Calculated properties

formula & symmetry & system & functional & remark & result \\
\hline
additional Y atom in organosilicate glass (SiCOH) with a 25% fraction of CH2 bridging groups & - & in the 0 charge state, mean over the most stable site of each cell & r2SCAN+rVV10 on r2SCAN geometries & not checked against measurements; the glass is a bond-switching model & heat of solution relative to bulk Y 0.74 eV; E_sol (ref. free Y atom) -3.60 eV \\
clean α-Al2O3(0001) surface & - & ordered monolayer of the thiol C7H8S (R-SH → RS* + H*, R = benzyl, H* on a surface anion), 3.41 × 10¹⁴ molecules/cm², 2 per cell & r2SCAN+rVV10 on rev-vdW-DF2 geometries & this kind of calculation missed its lab check; such changes were mostly too negative & change in work function after coating, taken as the vacuum-level step with band bending neglected -0.01 eV \\
clean In0.5Ga0.5As(110) slab & - & Cl atom (bonded to As and In of the surface) of reacted ClF3 (split into Cl (on As and In), F (on Ga), F (on In) and F (on Ga and In)), at a coverage of 0.69/nm² & PBEsol ΔSCF on r2SCAN+rVV10 geometries & not checked against measurements; the alloy is an ordered stand-in; other products may be lower & ΔBE(Cl 2p3/2) vs. gas-phase ClF3 (reference Cl bonded to 3 F) -8.88 eV \\
gaseous CH2F & - & name: fluoromethyl radical & binary-encounter-Bethe (BEB) theory on G0W0 levels//ωB97X-D3(BJ) & not checked against measurements & electron energy E_max at peak ionization cross section 94 eV \\
thermal ALD of Ni2Al3 on Al-terminated Ni2Al3(10-11) from Ni(iPr-dad)2, then AlH(CH3)2 & - & doses: 10 Pa for 2 s then 100 Pa for 10 s, with 5 s purges, iPr-dad: 1,4-diisopropyl-1,4-diazabutadiene & a mean-field microkinetic model on rev-vdW-DF2 (worse than guessing on published processes) & this model missed its lab check; the precursor already loosens a ligand as it lands; the model has no sink for the precursor's carbon, so any that stays limits growth; the cycles deposit an excess of the co-reactant's metal, with solid C favoured; the co-reactant alone keeps depositing its own metal & net Al atom uptake per ALD cycle at 400 °C 2.1e+06 atoms/nm²; net Ni atom uptake per ALD cycle at 400 °C 0.00 atoms/nm² \\
ferroelectric o-phase (Pca21) Hf0.5Zr0.5O2 (001) layer between two grounded O-terminated RuO2 (100) contacts & - & 8 cation planes thick, ordered alloy, rutile RuO2 strained to fit the film, abrupt single-domain model, polarization counted from cubic fluorite, with 1/2 N added for each outermost cation at its top interface, polarized toward the top interface, at the interface that the polarization points toward & r2SCAN+rVV10 & not checked against measurements; the film reconstructed here & film–electrode spacing, measured from the outermost cations to the first electrode plane 1.66 Å; intralayer buckling of the electrode's 1st layer 0.46 Å; Q_Bader/A of the electrode's nearer half -1.69 e/nm²; average Bader charge of the film's outermost N atoms -0.39 e; average Bader charge of the film's outermost O atoms -1.18 e; height of the film's outermost N atom relative to its last cation plane 1.56 Å \\
magnesium oxide (MgO) & No. 225 & N-H pair (N_O–H_i), charge +1, spin 1/2, about Cs symmetry, nucleus: H with 1 N at 1.02 Å and 3 Mg at 1.89 to 1.94 Å, part of the defect, 1.02 Å from the atom with the most spin & hybrid DFT (HSE06) & - & eigenvalue of A(¹H) closest to zero 4.01 MHz; median-magnitude eigenvalue of A(¹H) -47.4 MHz; largest-magnitude eigenvalue of A(¹H) -89.6 MHz \\
Al(CH3)2Cl* → Al(CH3)2* + Cl* on I-precovered, Al-terminated Al3Ta(110) (5.7 I/nm²) & - & surface cell area 1.4 nm² & harmonic transition-state theory on rev-vdW-DF2 & this method missed its lab check on clean surfaces' barriers; the layer rearranges into a higher form than its reference, and a lower one may exist; may be too fast, as any rise to the separated fragments isn't counted & log10 k_fwd (s⁻¹) at 200 °C 5.4; log10 k_fwd (s⁻¹) at 300 °C 6.6; log10 k_fwd (s⁻¹) at 400 °C 7.4 \\
4H-SiC & No. 186 & Al-F pair (Al_Si–F_C), 4H polytype, charge +2, on the C site with 4 Si at 1.89 Å and the Si site with 4 C at 1.89 to 1.90 Å, atom: Al with 3 C at 1.92 to 1.93 Å and 1 F at 2.02 Å, part of the defect & PBEsol ΔSCF on r2SCAN geometries & such values missed their lab check, which had only other elements & Al 2p binding energy minus that of aluminum substituting for silicon in charge state -1 2.19 eV \\
gas-phase ligand-exchange reaction SiBr4 + BCl3 → SiBr3Cl + BBrCl2 & - & - & ωB97X-D3(BJ) & - & reacting Si-Br bond length in reactant 1 2.18 Å; MBO(Si–Br) for the reacting bond in the first reactant 1.26; Hirshfeld atomic charge on silicon in reactant 1 0.25 e; B–Cl interatomic distance for the bond undergoing reaction in the second reactant 1.74 Å; Mayer bond index for the B-Cl bond that reacts in the second reactant 1.33; Hirshfeld charge on B in the second reactant 0.16 e \\
C2H4/GaN(10-10) adsorption system with a bare substrate & - & molecular adsorption, coverage 1.01 nm⁻² & r2SCAN+rVV10 & - & net Bader charge of the adsorbate -0.07 e; vacuum-level change caused by the adsorbate -0.18 eV \\
diffusion of the interstitial C along the (103)[010] symmetric tilt grain boundary in C11b WSi2 & - & - & DFT (r2SCAN) & not checked against measurements & segregation energy relative to the same defect in bulk WSi2 (negative = favourable) -2.74 eV \\
intermetallic Os2Al3 & No. 139 & unsupported (101) film with a thickness of 3.09 nm, made, 51 atomic layers, symmetric Al termination, as-cut d12 = 0.59 Å to the subsurface Al layer & RPBE on rescaled r2SCAN geometries & this method missed its lab check on elements' work functions & Φ 3.86 eV \\
dissociation of adsorbed IrF6 into adsorbed IrF5 and adsorbed F on the Si-terminated (011) surface of IrSi (b < a < c setting) precovered with 7.6 Si per nm² & - & surface cell area 1.57 nm² & harmonic transition-state theory on r2SCAN+rVV10//rev-vdW-DF2 & the same calculation in rev-vdW-DF2 missed its lab check on clean surfaces' barriers; the surface itself rearranges; an adsorbed state may be short-lived; it may split as it lands; may be too fast, as any rise to the separated fragments isn't counted; further bonds break past the saddle & log10 k_fwd (s⁻¹) at 200 °C 11.4; log10 k_fwd (s⁻¹) at 300 °C 11.7; log10 k_fwd (s⁻¹) at 400 °C 11.9 \\
amorphous oxide with a metal composition of In:Ga:Zn = 2:1:3 & - & In atom (bonded to 5 O and 1 H; to 5 O without the defect; 2.20 Å from the defect) at an O vacancy with one H 3.6 Å away (charge -1; as H on metal; the missing O was bonded to 1 In, 2 Ga and 1 Zn; the metals nearest to the vacant site are Ga at 1.3 Å, In at 1.7 Å, Zn at 2.7 Å, Ga at 3.1 Å and Zn at 3.3 Å) & LAK on r2SCAN geometries & such values missed their lab check, which had only other elements; a learned potential made the glass; metals trap two of the electrons, and in HSE06 such forms are almost never as stable as charge +1 & ¹¹⁵In quadrupolar coupling constant C_Q 165 MHz \\
hydroxylated ZnO(10-10) surface of wurtzite with 3.0 terminal OH, 3.0 bridging OH and 3.0 H2O molecules per nm² & - & C atom (in C5HF6O2; bonded to H and 2 C) of reacted hexafluoroacetylacetone (enol) (split into C5HF6O2 (on Zn) and H (on O)), at a coverage of 0.75/nm² & r2SCAN+rVV10 & other products may be lower & bond length d(C-H) 1.08 Å; shortest C–C bond 1.39 Å; longest C–C bond length 1.40 Å; Δz above the uppermost heavy atom of the adsorbate-free surface 2.1 Å \\
clean AlN(0001)-(2×2) with Al adatoms & - & reaction N2H4(g) → NH2* + NH2* (dissociative adsorption; NH2 goes to the Al adatom and NH2 to the Al rest atom) at an adatom and the nearest rest atom (bare Al and bare Al), 1.00 nm² surface cell & transition-state theory on r2SCAN+rVV10 & this method missed its lab check on barriers; an electron probably moves on adsorption; the surface has already gained unpaired spins & log10 of the rate constant in s⁻¹ from the adsorbed state at 1100 °C 11.2; log10 of the rate constant in s⁻¹ from the adsorbed state at 1350 °C 11.6; log10 of the rate constant in s⁻¹ from the adsorbed state at 1600 °C 11.9 \\
gallium aluminum phosphide (GaAl3P4) & No. 215 & interstitial As atom (As_i), ordered alloy, under the most favorable growth conditions for the defect, Δμ_As = 0 eV relative to the elemental phase & r2SCAN with HSE06 band edges & a lower state may be missing; the guest may have taken a host atom's site; an unsure finite-size correction; not checked against measurements & formation energy at the VBM for charge state +4 2.26 eV \\
adsorbate-free Ir (111) facet & - & Cl atom (bonded to 3 Ir of the surface) of the adsorbed product of the step TaCl5 → TaCl4* + Cl*, at a coverage of 0.98/nm² & RPBE ΔSCF on r2SCAN+rVV10 geometries & not checked against measurements; the product may have lower forms & ΔEB(Cl 2p3/2) + Φ(adsorbate-free surface), relative to the average over 5 Cl bonded to Ta in gaseous TaCl5 -1.70 eV \\
interstitial Cu near the interface of amorphous HfO2 on amorphous InGaZn4O7 & - & 1.7 Å into the amorphous InGaZn4O7 from interface 2, bonded to 4 O at charge +3, bonded to 3 O + 2 Zn at charge +1 & HISS & one site in one model; includes a wider rearrangement of the stack; the defect moves or rebonds away from this site; its depth differs with its charge & Et − Ev (+3/+2), a-InGaZn4O7 1.01 eV \\
amorphous InZnO_x (In/Zn = 5/1) & - & In atom (bonded to 6 O; 2.53 Å from the defect) at interstitial H (charge +1; as a hydroxyl; nearest metals Zn at 2.3 Å, Zn at 2.3 Å, In at 2.5 Å, In at 2.6 Å and In at 2.7 Å) & DFT (r2SCAN) & such values missed their lab check, which had only other elements; a learned potential made the glass & ¹¹⁵In quadrupolar coupling constant C_Q -275 MHz; quadrupolar asymmetry parameter ηQ 0.16 \\
the reaction AlCl3* → AlCl2* + Cl* on Al-terminated θ-CuAl2(001) precovered with 2.2 dmap per nm² & - & 1.83 nm² cell, dmap: 1-dimethylamino-2-propoxide & r2SCAN+rVV10//rev-vdW-DF2 & the same calculation in rev-vdW-DF2 missed its lab check on clean surfaces' barriers; the layer rearranges into a higher form than its reference, and a lower one may exist & apparent activation barrier, referenced to the gas-phase reactant -1.63 eV \\
a free-standing (010) film of 6 cation layers cut from polar orthorhombic (Pca21) Hf0.5Zr0.5O2 & - & polar axis c, Hf and Zr in alternate planes, with 2 H2O taken up on each face per 27 Å² cell & r2SCAN+rVV10 & this method missed its lab check & surface formation energy (mean of both faces, relative to the crystal and free H2O at 0 K) -0.13 J m⁻² \\
α-cristobalite SiO2(101) with 4.9 single silanols per nm² & - & band of the O-H stretch of OH bonded to Hf (the 2nd highest in wavenumber of 3 such; one mode per cell) at the reacting site before the step Hf-O-H* + SiH(NMe2)3 → Hf-O-SiH(NMe2)2* + HNMe2 (earlier: HfCl4 binds at O-H and loses Cl as HCl, then H2O replaces the grafted group's Cl with OH, releasing HCl (three times)), 1.6 nm² cell & r2SCAN+rVV10 & not checked against measurements & IR band intensity per simulation cell (electric field along the surface normal) 0.3 km/mol \\